First-principles data

Pd6Au2Bi (#12) / DFT (r2SCAN) / average net Bader charge per Pd atom -0.05 e / average net Bader charge per Au atom -0.24 e / average net Bader charge per Bi atom 0.77 e
Y2Ti2Co15 (#166) / DFT (r2SCAN) / average net Bader charge per Y atom 1.65 e / average net Bader charge per Ti atom 1.22 e / average net Bader charge per Co atom -0.38 e
NiIrTeO6 (#163) / r2SCAN+U / average net Bader charge per Ni atom 1.43 e / average net Bader charge per Ir atom 1.82 e / average net Bader charge per Te atom 3.28 e / average net Bader charge per O atom -1.09 e
Ba2Sc2Si2O (I4/mmm) / r2SCAN+rVV10 / average net Bader charge per Ba atom 1.16 e / average net Bader charge per Sc atom 1.63 e / average net Bader charge per Si atom -2.05 e / average net Bader charge per O atom -1.48 e
Pd12Sn3As (#123) / DFT (r2SCAN) / average net Bader charge per Pd atom -0.23 e / average net Bader charge per Sn atom 0.87 e / average net Bader charge per As atom 0.16 e
maucherite (Ni11As8) / DFT (r2SCAN) / average net Bader charge per Ni atom 0.13 e / average net Bader charge per As atom -0.19 e
Na2PdS8O26 (P21/c) / DFT (r2SCAN) / average net Bader charge per Na atom 0.93 e / average net Bader charge per Pd atom 1.07 e / average net Bader charge per S atom 3.92 e / average net Bader charge per O atom -1.32 e
PuMnRuSi2 (#119) / DFT (r2SCAN) / average net Bader charge per Pu atom 1.38 e / average net Bader charge per Mn atom 0.44 e / average net Bader charge per Ru atom -0.97 e / average net Bader charge per Si atom -0.43 e
ordered Sr0.5Ca0.5H2 (#62) / DFT (r2SCAN) / average net Bader charge per Sr atom 1.48 e / average net Bader charge per Ca atom 1.48 e / average net Bader charge per H atom -0.74 e
Y2CuAgSn2 (#6) / DFT (r2SCAN) / average net Bader charge per Y atom 1.68 e / average net Bader charge per Cu atom -0.84 e / average net Bader charge per Ag atom -1.03 e / average net Bader charge per Sn atom -0.74 e
LaAg5 (#191) / DFT (r2SCAN) / average net Bader charge per La atom 1.61 e / average net Bader charge per Ag atom -0.32 e
Sr2HgUS5 (#36) / r2SCAN+rVV10 / average net Bader charge per Sr atom 1.56 e / average net Bader charge per Hg atom 0.48 e / average net Bader charge per U atom 2.09 e / average net Bader charge per S atom -1.14 e
Sr3Ag2Ga4 (#12) / DFT (r2SCAN) / average net Bader charge per Sr atom 1.37 e / average net Bader charge per Ag atom -0.81 e / average net Bader charge per Ga atom -0.63 e
Y2PdGa (#123) / DFT (r2SCAN) / average net Bader charge per Y atom 1.57 e / average net Bader charge per Pd atom -1.71 e / average net Bader charge per Ga atom -1.44 e
NaScVBr6 (#163) / r2SCAN+U+rVV10 / average net Bader charge per Na atom 0.88 e / average net Bader charge per Sc atom 1.93 e / average net Bader charge per V atom 1.36 e / average net Bader charge per Br atom -0.70 e
CaNi4Zn8 (#139) / DFT (r2SCAN) / average net Bader charge per Ca atom 1.37 e / average net Bader charge per Ni atom -0.42 e / average net Bader charge per Zn atom 0.04 e
Mn6O5F7 (#38) / r2SCAN+U / average net Bader charge per Mn atom 1.88 e / average net Bader charge per O atom -1.16 e / average net Bader charge per F atom -0.78 e
Rb2SiTe3 (#12) / r2SCAN+rVV10 / average net Bader charge per Rb atom 0.80 e / average net Bader charge per Si atom 0.97 e / average net Bader charge per Te atom -0.86 e
Fe2Rh4ZnAl (#123) / DFT (r2SCAN) / average net Bader charge per Fe atom 0.73 e / average net Bader charge per Rh atom -0.97 e / average net Bader charge per Zn atom 0.40 e / average net Bader charge per Al atom 2.00 e
Li2FeO3 (#5) / r2SCAN+U / average net Bader charge per Li atom 0.90 e / average net Bader charge per Fe atom 1.94 e / average net Bader charge per O atom -1.25 e
Ni3Pt4Cu (Pmma) / DFT (r2SCAN) / average net Bader charge per Ni atom 0.44 e / average net Bader charge per Pt atom -0.42 e / average net Bader charge per Cu atom 0.39 e
Sc6FeIn2 (#189) / DFT (r2SCAN) / average net Bader charge per Sc atom 1.29 e / average net Bader charge per Fe atom -3.22 e / average net Bader charge per In atom -2.26 e
PdCu3Ga8 (#221) / DFT (r2SCAN) / average net Bader charge per Pd atom -0.92 e / average net Bader charge per Cu atom -0.51 e / average net Bader charge per Ga atom 0.30 e
Cs3K3Te2Se4 (#189) / r2SCAN+rVV10 / average net Bader charge per Cs atom 0.76 e / average net Bader charge per K atom 0.81 e / average net Bader charge per Te atom -0.77 e / average net Bader charge per Se atom -0.79 e
CsPaUO6 (#74) / DFT (r2SCAN) / average net Bader charge per Cs atom 0.93 e / average net Bader charge per Pa atom 3.01 e / average net Bader charge per U atom 3.03 e / average net Bader charge per O atom -1.16 e
C16H11N2OP (P-1) / r2SCAN+rVV10 / average net Bader charge per C atom -0.01 e / average net Bader charge per H atom 0.09 e / average net Bader charge per P atom 3.23 e / average net Bader charge per O atom -1.51 e / average net Bader charge per N atom -1.27 e
CoRuSb4 (#10) / DFT (r2SCAN) / average net Bader charge per Co atom -0.18 e / average net Bader charge per Ru atom -0.40 e / average net Bader charge per Sb atom 0.14 e
Mg3Pt12In (#123) / DFT (r2SCAN) / average net Bader charge per Mg atom 1.66 e / average net Bader charge per Pt atom -0.51 e / average net Bader charge per In atom 1.14 e
Ta6FeRu (#139) / DFT (r2SCAN) / average net Bader charge per Ta atom 0.34 e / average net Bader charge per Fe atom -0.57 e / average net Bader charge per Ru atom -1.45 e
ZnInGaTe2Se2 (#1) / r2SCAN+rVV10 / average net Bader charge per Zn atom 0.69 e / average net Bader charge per In atom 0.97 e / average net Bader charge per Ga atom 0.89 e / average net Bader charge per Te atom -0.51 e / average net Bader charge per Se atom -0.76 e
C10H18O4S2 (#14) / r2SCAN+rVV10 / average net Bader charge per C atom -0.09 e / average net Bader charge per H atom 0.04 e / average net Bader charge per O atom -1.36 e / average net Bader charge per S atom 2.79 e
Ti2Fe2RhIrAl2 (P-4m2) / DFT (r2SCAN) / average net Bader charge per Ti atom 1.48 e / average net Bader charge per Fe atom -0.81 e / average net Bader charge per Rh atom -2.34 e / average net Bader charge per Ir atom -2.89 e / average net Bader charge per Al atom 1.94 e